Relaxed structures from a DFT study of the aqueous oxidation of the Si-Si bond of SiH-Si at a corner of a ten-atom cage cut from silicon and capped with H, as on a (111) face (a cluster model of silicon) by H2O2 with F⁻; 3 further explicit waters, its parts already together, multistep oxidation

They can include metastable forms and fragments. Learned potentials proposed many of the starting structures.

The reactants' complex (1 F, 24 H, 5 O and 10 Si atoms, charge -1, singlet), relaxed in B3LYP-D4 in a continuum of water:
40
pbc="F F F"
Si -3.34 0.453 2.418
Si -1.883 1.6 0.98
Si -2.506 1.225 -1.251
Si -2.487 -1.075 -1.717
Si -3.935 -2.201 -0.253
Si -3.248 -1.848 1.963
Si -1.046 -2.615 2.239
Si 0.401 -1.476 0.78
Si 0.304 0.811 1.3
Si -0.31 -1.898 -1.416
O 4.582 0.06 -2.035
O 3.349 -0.465 -1.496
F 5.09 1.975 -0.419
O 4.107 0.186 1.261
O 1.773 1.486 -2.474
O 3.03 3.4 -0.999
H -4.734 0.945 2.233
H -2.95 0.707 3.833
H -1.938 3.063 1.273
H -1.536 1.913 -2.152
H -3.857 1.793 -1.515
H -2.92 -1.304 -3.127
H -3.925 -3.658 -0.563
H -5.328 -1.705 -0.431
H -4.155 -2.581 2.894
H -0.99 -4.078 1.964
H -0.617 -2.401 3.649
H 1.789 -1.985 0.97
H 0.696 1.001 2.724
H 1.241 1.596 0.457
H 0.607 -1.27 -2.404
H -0.298 -3.369 -1.653
H 4.811 0.812 -1.399
H 2.673 0.18 -1.848
H 3.654 -0.29 0.541
H 4.532 0.928 0.762
H 0.835 1.452 -2.236
H 2.152 2.235 -1.942
H 3.844 2.876 -0.733
H 2.531 3.523 -0.177

The products' complex (1 F, 24 H, 5 O and 10 Si atoms, charge -1, singlet), relaxed in B3LYP-D4 in a continuum of water:
40
pbc="F F F"
Si 2.988 0.919 -3.025
Si 3.767 -0.115 -1.067
Si 3.391 1.377 0.705
Si 1.087 1.7 1.007
Si 0.121 2.497 -0.982
Si 0.664 1.22 -2.878
Si -0.307 -0.915 -2.856
Si 0.333 -2.048 -0.903
Si 2.683 -2.179 -0.773
Si 0.211 -0.359 1.72
O -2.991 0.086 -0.041
O -0.332 -1.244 0.411
F -4.366 -1.193 1.762
O -2.487 -3.01 1.653
O -2.778 2.22 1.8
O -3.748 0.377 3.71
H 3.303 0.082 -4.216
H 3.669 2.233 -3.19
H 5.232 -0.375 -1.185
H 4.065 2.666 0.385
H 3.982 0.846 1.964
H 0.866 2.697 2.093
H 0.657 3.87 -1.205
H -1.355 2.604 -0.849
H 0.183 1.961 -4.081
H -1.79 -0.836 -2.948
H 0.199 -1.687 -4.025
H -0.228 -3.426 -0.879
H 3.105 -2.817 0.504
H 3.085 -3.076 -1.895
H 1.273 -1.15 2.397
H -0.938 -0.208 2.638
H -3.558 -0.41 0.613
H -2.146 -0.393 -0.03
H -3.223 -2.342 1.716
H -1.775 -2.529 1.202
H -3.089 1.678 2.559
H -2.778 1.57 1.063
H -3.994 -0.269 2.983
H -2.98 -0.021 4.146

An intermediate (1 F, 24 H, 5 O and 10 Si atoms, charge -1, singlet), relaxed in B3LYP-D4 in a continuum of water:
40
pbc="F F F"
Si -1.457 -1.785 -3.994
Si 0.204 -2.715 -2.621
Si -0.798 -3.772 -0.785
Si -1.898 -2.129 0.483
Si -3.689 -1.484 -0.892
Si -2.809 -0.337 -2.736
Si -1.464 1.391 -1.9
Si 0.285 0.592 -0.551
Si 1.531 -0.977 -1.777
Si -0.507 -0.306 1.494
O 0.545 1.064 2.302
O 0.423 1.032 3.758
F 3.235 0.424 4.35
O 0.591 3.746 1.919
O 3.223 1.145 2.064
O 3.33 3.849 1.837
H -2.292 -2.871 -4.582
H -0.833 -1.048 -5.131
H 1.047 -3.65 -3.426
H -1.68 -4.875 -1.273
H 0.286 -4.427 0.008
H -2.548 -2.9 1.604
H -4.609 -0.55 -0.175
H -4.54 -2.613 -1.376
H -3.876 0.234 -3.613
H -2.304 2.345 -1.118
H -0.876 2.165 -3.032
H 1.202 1.759 -0.367
H 2.21 -0.27 -2.903
H 2.608 -1.546 -0.915
H -1.732 0.234 2.155
H 0.264 -1.34 2.249
H 0.204 3.959 1.057
H 1.302 0.711 4.047
H 3.312 0.748 3.369
H 0.498 2.761 2.005
H 3.397 2.122 2
H 2.234 1.083 1.967
H 3.643 4.314 2.628
H 2.341 3.917 1.871
